Calculated properties

Task: estimate the PW6B95-D3(BJ)//ωB97X-D3(BJ) result for the gas-phase oxygen transfer MoCp2 + N2O → MoOCp2 + N2 (remark: the same calculation in ωB97M-V missed its lab check on transition metals' reaction enthalpies).
Answer: reaction enthalpy at 298 K -336.5 kJ/mol

Q: What does PW6B95-D3(BJ)//ωB97X-D3(BJ) give for the gas-phase silylation InCp + SiH4 → In(SiH3) + CpH (remark: not checked against measurements)?
A: The reaction enthalpy at 298 K is 157.4 kJ/mol.

Q: What does ωB97M-V//PBE0-D3(BJ) give for the gas-phase reaction RuHBr2 → RuBr + HBr (remark: not checked against measurements; unsure, as CCSD(T) disagrees; spin-orbit coupling is treated only roughly)?
A: The reaction enthalpy at 298 K is 185.5 kJ/mol, the Gibbs energy of reaction at 298 K and 1 bar is 149 kJ/mol, the Gibbs energy of reaction at 500 K and 1 bar is 123 kJ/mol and the Gibbs energy of reaction at 700 K and 1 bar is 97 kJ/mol.

Q: What does r2SCAN-D4//PBE0-D3(BJ) give for the gas-phase reaction SiH3(NHtBu) → SiH3(NH2) + Me2C=CH2 (remark: not checked against measurements)?
A: The reaction enthalpy at 298 K is 62.1 kJ/mol.

Task: estimate the PBE0-D3(BJ)//ωB97X-D3(BJ) result for the gas-phase reaction Zr(N(CH3)2)4 + cyclo[OSiH2OSiH2] → Zr(OSiH2OSiH2N(CH3)2)(N(CH3)2)3 (second reactant: a molecular model of a siloxane ring of two Si; surface modeled: silica) (remark: not checked against measurements; the new group bends back onto the metal, which a surface may not allow).
Answer: reaction enthalpy at 298 K -193.6 kJ/mol

Q: What does PBE0-D3(BJ)//ωB97X-D3(BJ) give for the gas-phase reaction RuO4 + Si(NH2)(OSiH3)3 → RuO3(OSi(OSiH3)3)(NH2) (second reactant: a molecular model of an amino group on oxide; surface modeled: silicon oxynitride) (remark: not checked against measurements; a species has a lower, rearranged form)?
A: The reaction enthalpy at 298 K is 36.2 kJ/mol.

Task: estimate the ωB97M-V//PBE0-D3(BJ) in PySCF result for the gas-phase reaction Al(C2H5)2(CH3) → Al(C2H5)(CH3) + C2H5 (remark: not checked against measurements).
Answer: reaction enthalpy at 298 K 329.5 kJ/mol

Task: estimate the r2SCAN-D4//ωB97X-D3(BJ) result for the gas-phase oxidative addition Rh(EtCp) + NH3 → RhH(EtCp)(NH2) (remark: the same calculation in ωB97M-V missed its lab check on transition metals' reaction enthalpies).
Answer: reaction enthalpy at 298 K -174.5 kJ/mol

Task: estimate the PBE0-D3(BJ) result for the gas-phase reaction SiH3(NMe2) + HF → SiH2F(NMe2) + H2.
Answer: reaction enthalpy at 298 K -134.3 kJ/mol and reaction entropy at 298 K and 1 bar -28 J/(mol K)

Task: estimate the PW6B95-D3(BJ)//ωB97X-D3(BJ) result for the vapor-phase conversion of Cu(acac)2 and AlH3 into CuH(acac) and AlH2(acac) via exchange of ligands (acac: acetylacetonate) (remark: not checked against measurements).
Answer: reaction enthalpy at 298 K -109.9 kJ/mol

Q: What does ωB97M(2)//PBE0-D3(BJ) give for the gas-phase reaction CH3NHCCH → CHCNH + CH3?
A: The reaction enthalpy at 298 K is 289.9 kJ/mol.

Q: What does CCSD(T)//ωB97X-D3(BJ) give for the gas-phase oxidative addition IrCl(CO)3 + H2O → IrH(OH)Cl(CO)3 (remark: the same calculation in ωB97M-V missed its lab check on transition metals' reaction enthalpies)?
A: The reaction enthalpy at 298 K is 54.7 kJ/mol.

Task: estimate the CCSD(T)//PBE0-D3(BJ) result for the gas-phase reaction tmeda → CH3N(CH3)CH2CH2 + N(CH3)2 (tmeda: tetramethylethylenediamine) (remark: not checked against measurements).
Answer: reaction enthalpy at 298 K 325.1 kJ/mol

Task: estimate the PBE0-D3(BJ)//ωB97X-D3(BJ) result for the gas-phase conversion of MoOCl4 to MoO(OOH)Cl3 via protonolysis by H2O2 with release of HCl (remark: the same calculation in ωB97M-V missed its lab check on transition metals' reaction enthalpies).
Answer: reaction enthalpy at 298 K -9.8 kJ/mol

Q: What does ωB97M-V//ωB97X-D3(BJ) give for WOCl4 + CH3OH → W(CH3O)(OH)Cl4 (addition, gas phase) (remark: not checked against measurements)?
A: The reaction enthalpy at 298 K is -30.1 kJ/mol, the Gibbs energy of reaction at 100 °C and 1 bar is 26.0 kJ/mol, the Gibbs energy of reaction at 200 °C and 1 bar is 41.3 kJ/mol, the Gibbs energy of reaction at 300 °C and 1 bar is 56.4 kJ/mol and the Gibbs energy of reaction at 400 °C and 1 bar is 71.2 kJ/mol.

Q: What does ωB97M-V//PBE0-D3(BJ) give for the gas-phase reaction AlCl2(NEtMe) → AlCl2(NHMe) + C2H4 (remark: not checked against measurements)?
A: The reaction enthalpy at 298 K is 76.1 kJ/mol, the Gibbs energy of reaction at 298 K and 1 bar is 28 kJ/mol, the Gibbs energy of reaction at 500 K and 1 bar is -7 kJ/mol and the Gibbs energy of reaction at 700 K and 1 bar is -41 kJ/mol.